Within r2SCAN, ThCrAsO [P4/nmm] is found to have a magnetic moment of 0.0 μB/atom.
Ba2SnTe3 [Pmn2_1] was studied in r²SCAN+rVV10, where its magnetic moment equals 0.0 μB/atom.